crystal  method  remark  result
cubic ZrO<sub>2</sub> (110) on orthorhombic RuP<sub>2</sub> (010)  r2SCAN+rVV10 with HSE06 band edges  -  valence offset (film less substrate) -2.73 eV; conduction offset (film less substrate) 1.22 eV
orthorhombic Ge<sub>2</sub>ON<sub>2</sub> (110) on zircon-type ZrSiO<sub>4</sub> (110)  r2SCAN+rVV10 with HSE06 band edges  -  valence offset (film less substrate) 2.01 eV; conduction offset (film less substrate) -0.02 eV
P42/mnm MgF2(100) on P213 RuSi(100)  r2SCAN+rVV10 with HSE06 band edges  -  valence offset (film less substrate) -6.36 eV; conduction offset (film less substrate) 2.58 eV
cubic CdS (110) on tetragonal InGaP<sub>2</sub> (100) [zincblende (110)]  r2SCAN+rVV10  not checked against measurements  valence offset (film less substrate) -0.90 eV; conduction offset (film less substrate) -0.77 eV
I-42d MgSiAs2(001) on P4mm PbTiO3(210)  r2SCAN+rVV10 with HSE06 band edges  -  valence offset (film less substrate) 1.08 eV; conduction offset (film less substrate) -0.02 eV
tetragonal InGaP<sub>2</sub> (100) [zincblende (110)] on orthorhombic SiSe<sub>2</sub> (010)  r2SCAN+rVV10 with HSE06 band edges  -  valence offset (film less substrate) 1.07 eV; conduction offset (film less substrate) 0.19 eV
Fm-3m SrO(100) on Cmc21 Bi2SiO5(110)  r2SCAN+rVV10 with HSE06 band edges  -  valence offset (film less substrate) 0.33 eV
TiO<sub>2</sub> (110) (P4<sub>2</sub>/mnm) on hexagonal BN (0001)  r2SCAN+rVV10 with HSE06 band edges  -  valence offset (film less substrate) -1.45 eV; conduction offset (film less substrate) -3.59 eV
SiC (111)B (F-43m) on hexagonal Sc<sub>2</sub>O<sub>2</sub>S (0001)  r2SCAN+rVV10 with HSE06 band edges  -  valence offset (film less substrate) 1.83 eV; conduction offset (film less substrate) 0.81 eV
tetragonal ZnSnP<sub>2</sub> (110) on tetragonal ZnSiAs<sub>2</sub> (110)  hybrid DFT (HSE06)  not checked against measurements  valence offset (film less substrate) -0.18 eV; conduction offset (film less substrate) -0.15 eV
I-42d AgGaSe2(101) on I-42d AgInS2(101)  hybrid DFT (HSE06)  not checked against measurements  valence offset (film less substrate) 0.34 eV; conduction offset (film less substrate) 0.28 eV
tetragonal InGaSb<sub>2</sub> (112) [zincblende (110)] on chalcopyrite AgInTe<sub>2</sub> (110), fit 2  hybrid DFT (HSE06)  not checked against measurements  valence offset (film less substrate) 0.52 eV; conduction offset (film less substrate) -0.17 eV
P42/mnm MgF2(110) on P42/mnm SnO2(100)  r2SCAN+rVV10 with HSE06 band edges  -  valence offset (film less substrate) -1.87 eV; conduction offset (film less substrate) 4.90 eV
loellingite FeAs<sub>2</sub> (010) on hexagonal Si<sub>3</sub>N<sub>4</sub> (10-10)  r2SCAN+rVV10 with HSE06 band edges  -  valence offset (film less substrate) 0.70 eV; conduction offset (film less substrate) -3.76 eV
tetragonal BaWO<sub>4</sub> (001) on orthorhombic Au<sub>2</sub>O<sub>3</sub> (110)  r2SCAN+rVV10 with HSE06 band edges  -  valence offset (film less substrate) -1.41 eV; conduction offset (film less substrate) 2.30 eV
I41/amd TbPO4(100) on I-42d AgGaTe2(101)  r2SCAN+rVV10 with HSE06 band edges  4f levels left out  valence offset (film less substrate) -3.61 eV; conduction offset (film less substrate) 3.24 eV
grossite CaAl<sub>4</sub>O<sub>7</sub> (100) on orthorhombic BaGeO<sub>3</sub> (001)  r2SCAN+rVV10 with HSE06 band edges  -  valence offset (film less substrate) 0.04 eV; conduction offset (film less substrate) 0.41 eV
I4/mmm RbAgO(100) on R3m MoS2(0001)  r2SCAN+rVV10 with HSE06 band edges  -  valence offset (film less substrate) 0.39 eV; conduction offset (film less substrate) 1.86 eV
cubic BAs (110) on monoclinic ZrSe<sub>3</sub> (001)  r2SCAN+rVV10 with HSE06 band edges  -  valence offset (film less substrate) 0.38 eV; conduction offset (film less substrate) 1.19 eV
P63/mmc LiO(10-10) on P21/c SrNb2O6(011)  r2SCAN+rVV10 with HSE06 band edges  -  valence offset (film less substrate) 1.05 eV; conduction offset (film less substrate) 0.90 eV
cubic GaAs (110) on tetragonal AlInAs<sub>2</sub> (112) [zincblende (110)], fit 2  r2SCAN+rVV10  not checked against measurements  valence offset (film less substrate) 0.14 eV; conduction offset (film less substrate) -0.07 eV
tetragonal ZnGeAs<sub>2</sub> (110) on zinc-blende BeTe (110)  r2SCAN+rVV10  not checked against measurements  valence offset (film less substrate) 0.30 eV; conduction offset (film less substrate) -1.14 eV
hexagonal MoTe<sub>2</sub> (0001) on tetragonal InGaSb<sub>2</sub> (112) [zincblende (110)]  r2SCAN+rVV10 with HSE06 band edges  -  valence offset (film less substrate) -0.68 eV; conduction offset (film less substrate) 0.41 eV
orthorhombic Sr<sub>2</sub>Sn (001) on tetragonal Ba<sub>2</sub>TiSi<sub>2</sub>O<sub>8</sub> (100)  r2SCAN+rVV10 with HSE06 band edges  -  valence offset (film less substrate) 4.84 eV; conduction offset (film less substrate) -0.49 eV